First-principles data

## tetragonal V$_{4}$Cr$_{3}$Fe [P4/mmm, no. 123]
r2SCAN results
crystallographic density D$_{x}$: 6.84 g/cm³

## Ba2SrIn2Sb4 [C2/m]
r2SCAN+rVV10 results
E$_{f}$: -0.9 eV atom⁻¹

## cubic CaAg$_{5}$ [F$\bar{4}$3m, no. 216]
r2SCAN results
bulk modulus: 77 GPa

## tetragonal Zr$_{6}$IrAu [I4/mmm, no. 139]
r2SCAN results
volume: 21 Å3/atom

## tetragonal GdPuMn$_{2}$As$_{2}$O$_{2}$ [P4mm, no. 99]
r2SCAN results
interband contribution to ε$_{2}$ at 0.5 eV: 3.9
interband contribution to ε$_{2}$ at 0.75 eV: 3.0
interband contribution to ε$_{2}$ at 1 eV: 3.9
interband contribution to ε$_{2}$ at 1.25 eV: 3.8
interband contribution to ε$_{2}$ at 1.5 eV: 4.0
interband contribution to ε$_{2}$ at 2 eV: 6.6

## C4H9N3O6 [P1]
r2SCAN+rVV10 shifted to the HSE06 gap results
refractive index at 589 nm for light polarized at 46° to b: 1.54
refractive index n at 38° from [100] (λ = 589 nm): 1.61
589 nm refractive index for polarization 41° off the c-axis: 1.62

## tetragonal Ca$_{2}$CuO$_{2}$Cl$_{2}$ [I4/mmm, no. 139]
r2SCAN+U results
E$_{f}$: -2.4 eV atom⁻¹

## tetragonal KLi$_{2}$PS$_{4}$ [I$\bar{4}$2m, no. 121]
r2SCAN results
VB1–VB2 splitting: 0.01 eV

## hexagonal Ru$_{3}$Rh [P6$_{3}$/mmc, no. 194]
r2SCAN results
R(450 nm): 73 %
R(550 nm): 73 %
R(633 nm): 69 %
R(650 nm): 69 %

## monoclinic BaMnS$_{3}$ [C2/c, no. 15]
r2SCAN results
average Bader volume per Ba atom: 26.2 Å3
average Bader volume per Mn atom: 8.9 Å3
average Bader volume per S atom: 25.7 Å3

## trigonal TlHgUBr$_{6}$ [P$\bar{3}$1c, no. 163]
r2SCAN+U shifted to the HSE06 gap results
n$_{∞}$: 2.16
optical permittivity ε$_{opt}$: 4.68
n(589 nm): 1.69
birefringence in the long-wavelength limit: 0.053
optical anisotropy Δn (589 nm): 0.145
direct optical absorption onset E$_{onset}$ at 1 μm⁻¹: 1.33 eV

## monoclinic YFeC$_{2}$ [Cc, no. 9]
r2SCAN results
density of states at the Fermi energy: 0.11 per eV per atom

## rhombohedral LiErS$_{2}$ [R$\bar{3}$m, no. 166]
r2SCAN results
modulus of rigidity (G): 33.3 GPa
Young's modulus of elasticity: 82.8 GPa
Poisson's coefficient ν: 0.24
crystallographic density D$_{x}$: 4.97 g/cm³
bulk modulus B: 51.9 GPa
Ranganathan–Ostoja-Starzewski anisotropy index: 0.81

## monoclinic CaPd$_{2}$Sn$_{3}$ [C2/m, no. 12]
r2SCAN results
bare plasma frequency ω$_{pl}$: 3.35 eV
rms Fermi velocity ⟨v_F²⟩^(1/2): 5.60 ×10⁵ m/s
resistivity–mean free path product (ρλ): 25.8 ×10⁻¹⁶ Ω m²
minimum plasma frequency: 2.88 eV
maximum plasma frequency: 4.07 eV
electrical resistivity times electron mean free path (ρ·λ) for transport along the best axis: 18.2 ×10⁻¹⁶ Ω m²

## cubic LiScNiSi [F$\bar{4}$3m, no. 216]
r2SCAN results
calculated lowest direct bandgap: 1.17 eV

## tetragonal Ti$_{4}$Nb$_{4}$Zn [I4/mmm, no. 139]
r2SCAN results
magnitude of C$_{Q}$(Nb): 23.0 MHz
highest-frequency Nb NQR line: 3.64 MHz
Zn-site V$_{zz}$: 1.73 ×10²¹ V/m²
EFG asymmetry parameter η at the Zn site: 0.00
magnitude of C$_{Q}$(Zn): 5.09 MHz
highest-frequency Zn NQR line: 1.53 MHz